DFT results

- gas-phase reaction Hf(NMe2)3(OAc) → Hf(NMe2)3 + OAc: PBE0-D3(BJ) (remark: not checked against measurements; the functionals disagree widely) bond dissociation enthalpy (BDE) at 298 K 537.5 kJ mol⁻¹, reaction entropy at 298 K and 1 bar 192 J/(mol K)